* In₃Al₃Sb₅As [P3m1]: HSE06 theoretical E_gap 0.46 eV
* Tl₂ZnF₄ [I4/mmm]: HSE06 theoretical E_gap 4.90 eV
* diindium sulfide [P3̄m1]: SCAN+rVV10 theoretical E_gap 0.00 eV
* Rb₂Pt [Fm3̄m]: LAK theoretical E_gap 1.57 eV
* CoAgTe₄ [P2/m], at 1.5 GPa: r2SCAN theoretical E_gap 0.00 eV
* BaLaAgS₃ [Cmcm]: LDA theoretical E_gap 1.77 eV
* MgTiZr₂C [P4/mmm]: HSE06 theoretical E_gap 0.00 eV
* FrLi₃S₂ [P3̄m1], +1% biaxial strain in the (10-10) plane: DD-PBE0 theoretical E_gap 4.92 eV